Bi2TeSe2 (C2/m) by GFN1-xTB (tight binding) → Γ-point frequency of the computational cell's topmost phonon branch 195.3 cm^-1, mixing energy relative to Bi$_{2}$Te$_{3}$ and Bi$_{2}$Se$_{3}$ in the R$\bar{3}$m structure -7.388 meV atom⁻¹
Ba$_{3}$O$_{2}$S$_{7}$Sc$_{2}$Zr (C2/m) by HSE06 → theoretical band gap 0.0 eV
tetragonal NbVPt3Zn (I4/mmm) by SevenNet-0 (machine-learned potential) → isotropic shear modulus μ (Hill approximation) 41.15 GPa, aggregate Young's modulus Y (VRH) 115.7 GPa, Γ-point frequency of the computational cell's topmost phonon branch 184.2 cm^-1, mixing energy relative to V$_{2}$Pt$_{3}$Zn and Nb$_{2}$Pt$_{3}$Zn in the P4/mmm structure -0.128 meV atom⁻¹, isotropic Poisson ratio (VRH) 0.405, longitudinal acoustic velocity (polycrystalline average) 4.264 km s⁻¹
cubic antiperovskite OSnSr$_{3}$, +0.8% uniaxial strain along [001] by HSE06 → theoretical smallest direct gap 0.184 eV, energy relative to the unstrained structure 0.477 meV atom⁻¹, σ (uniaxial, tension positive) 0.741 GPa
palladium copper antimonide (PdCuSb$_{2}$) (P$\bar{3}$m1) by SevenNet-l3i5 (machine-learned potential) (remark: without LO-TO splitting) → maximum zone-center phonon frequency (no LO-TO splitting) 193 cm^-1
herzenbergite (stannous sulfide), -1.5% biaxial strain in the (001) plane by r2SCAN → lowest Γ-point phonon frequency excluding acoustic modes (imaginary reported as negative) 40.29 cm^-1
Hf-Pd-Pt compound Hf$_{2}$PdPt$_{3}$ (P4mm) by AM05 → electronic DOS in a window of about ±0.2 eV centered on the Fermi energy 0.568 states/eV per atom
Sn5Si3 (Amm2) by HSE06 (remark: without LO-TO splitting) → maximum zone-center phonon frequency (no LO-TO splitting) 402 cm^-1
zinc scandium indium oxide (Zn$_{2}$Sc$_{3}$InO$_{8}$) (R$\bar{3}$m) by PBEsol → bulk modulus B 158 GPa
anatase titanium(IV) oxide, +1% uniaxial strain along [110] by PBEsol → energy relative to the unstrained structure 0.587 meV atom⁻¹, σ (uniaxial, tension positive) 1.704 GPa
Ir-Cu-Al compound Ir$_{2}$CuAl (P4mm) by BLYP → electronic DOS in a window of about ±0.2 eV centered on the Fermi energy 0.846 states/eV per atom, average band velocity magnitude at E$_{F}$ 3.246 10⁵ m/s
BaSrMg (F-43m) by MS-B86bl → volume 55 Å³/atom
GaSSeTl (C2/m), +3% uniaxial strain along [100], other dimensions held by r2SCAN+rVV10 → lowest Γ-point phonon frequency excluding acoustic modes (imaginary reported as negative) 29.52 cm^-1
MnSe$_{4}$Te$_{2}$W$_{2}$ (P3m1) by rVV10 (remark: not the ground state) → electronic DOS in a window of about ±0.2 eV centered on the Fermi energy 0.298 states/eV per atom, degree of spin polarisation around E$_{F}$ -31.67 %, largest on-site spin moment 2.183 μ_B
Br$_{2}$ClInSr (P2$_{1}$/m), +2.4% biaxial strain in the (001) plane by PBEsol → lowest Γ-point phonon frequency excluding acoustic modes (imaginary reported as negative) 27.84 cm^-1, average electronic part of the relative permittivity 3.988, direction-averaged n(0) 1.997
copper(I) tetracyanoborate (P$\bar{4}$3m), -2.4% biaxial strain in the (001) plane by PBEsol → energy relative to the unstrained structure 1.484 meV atom⁻¹, average in-plane stress (tensile positive) -0.624 GPa